DFT results

DFT (LDA) run on B11 AgTi(110) in P4/nmm, tetragonal, 8.1 Å slab finished: WF = 4.24 eV
WC run on SiTe3Zn in R3m, rhombohedral, free-standing 2D crystal, N = 2 layers (remark: doubtful) finished: WF = 4.65 eV
DFT-r2SCAN run on AlO3V(0001) in R-3, rhombohedral, 4.5 Å slab finished: WF = 3.47 eV
DFT-r2SCAN run on Sb2Th(100) in P4/nmm, tetragonal, 6.5 Å slab finished: WF = 4.10 eV
DFT-PBE run on CoPtSi4(11-20) in R-3m, rhombohedral, 5.9 Å slab finished: WF = 4.87 eV
DFT-PBEsol run on GePt3(010) in C2/m, monoclinic, 7.8 Å slab finished: WF = 5.30 eV
r2SCAN+rVV10 run on N5Nb2Ti3(001) in Immm, orthorhombic, 22.8 Å slab finished: WF = 3.44 eV
PBE+D3 run on GeO2(001) in I41/amd, tetragonal, 4.6 Å slab finished: WF = 6.79 eV; vs experiment: GeO2 (rutile, P42/mnm): work function 5.5 eV